Within r²SCAN, Ni2Ir3Be [P4/mmm] is found to have a net spin moment of 0.0 μB per atom. Within r²SCAN, TiNbSi [P4/mbm, No. 127] is found to have a net spin moment of 0.0 μB per atom. SnSb2Te4 [R3m] was studied in r2SCAN+rVV10, where its net spin moment equals 0.0 μB per atom. Within r2SCAN+U, MgFeMo₂O₈ [P2, No. 3] is found to have a net spin moment of 0.0 μB per atom. Within vdW-DF-cx, thallous bromide [I4₁md, No. 109] is found to have a net spin moment of 0.0 μB per atom. stannite-type Cu₂CdSiTe₄ was studied in HSEsol, where its net spin moment equals 0.0 μB per atom. MDH [Pmn2₁, No. 31] was studied in vdW-DF-cx, where its net spin moment equals 0.0 μB per atom. ThMnNiSi2 [P42/mmc] was studied in r²SCAN, where its net spin moment equals 0.7 μB per atom. Within r²SCAN, Cs₂KInP₂ [Ibam, No. 72] is found to have a net spin moment of 0.0 μB per atom. Within r²SCAN, Dy5Rh6Sn18 [F-43m] (remark: 4f moments left out) is found to have a net spin moment of 0.0 μB per atom. PbSe [R-3c] was studied in GGA-PBE, where its net spin moment equals 0.0 μB per atom. Within GGA-PBE, emplectite (BiCuS₂) is found to have a net spin moment of 0.0 μB per atom. SrCo₄O₈ [C2/m, No. 12] was studied in r2SCAN+U, where its net spin moment equals 0.0 μB per atom. BaAlC₃ [P6/mmm, No. 191] was studied in r2SCAN+rVV10, where its net spin moment equals 0.0 μB per atom. Within r²SCAN, Li₃B₂O₄F [Ibam, No. 72] is found to have a net spin moment of 0.0 μB per atom. Within r2SCAN+rVV10, Cd3AsAt3 [P3m1] is found to have a net spin moment of 0.0 μB per atom. Within r²SCAN, CoNi2ZnAl2 [P4/mmm] is found to have a net spin moment of 0.0 μB per atom. Within r²SCAN, LiLaSnP₂ [I4̄m2, No. 119] is found to have a net spin moment of 0.0 μB per atom. LaCrIrO₆ [P312, No. 149] was studied in r²SCAN, where its net spin moment equals 0.0 μB per atom. calcium magnesium orthosilicate [P1̄, No. 2] was studied in r²SCAN, where its net spin moment equals 0.0 μB per atom. Within HSEsol, CsTlSn₂Se₆ [P3̄1m, No. 162] is found to have a net spin moment of 0.0 μB per atom. Rb₂TcNCl₅ [I4/mmm, No. 139] was studied in r2SCAN+rVV10, where its net spin moment equals 0.0 μB per atom. Within r²SCAN, KYGeS₄ [P2₁, No. 4] is found to have a net spin moment of 0.0 μB per atom. Mg₂MoN₃ [Cmcm, No. 63] was studied in r²SCAN, where its net spin moment equals 0.0 μB per atom. Within r²SCAN, ordered Sr₁.₅Ca₀.₅Bi [Immm, No. 71] is found to have a net spin moment of 0.0 μB per atom. Within r²SCAN, NbF4 [I4/mmm] is found to have a net spin moment of 0.0 μB per atom. Within r²SCAN, Li₂Fe₄GeAs₃ [P4mm, No. 99] is found to have a net spin moment of 0.0 μB per atom. Within r2SCAN+rVV10, KReN₂ [P6₃/mmc, No. 194] is found to have a net spin moment of 0.0 μB per atom. Nb₂PtC [P6₃/mmc, No. 194] was studied in r²SCAN, where its net spin moment equals 0.0 μB per atom. MgPtSi [Pnma, No. 62] was studied in GGA-PBE, where its net spin moment equals 0.0 μB per atom. Zr4NbGa3 [I4/mcm] was studied in GGA-PBE, where its net spin moment equals 0.0 μB per atom. Within r2SCAN+rVV10, Ta₂AsTe₂ [R3̄m, No. 166] is found to have a net spin moment of 0.0 μB per atom.